First-principles data

Formula, Symmetry, Theory, Remark, Energy of mixing from ZnTe and CdTe in the I4/m structure [meV/atom]
ordered Zn0.375Cd0.625Te, P1, optB88-vdW, doubtful: it includes the strain energy of another functional's geometry, 3.952